DFT results

| Crystal | Space group | Method | Cell volume per atom [A^3/atom] |
|---|---|---|---|
| MoReS2Te2 | Pm | PBE+D3(BJ) | 20.8 |